{"formula": "InGaS2", "sg": "P-1", "xc": "r2SCAN+rVV10", "electron effective mass m* [m0]": 0.34}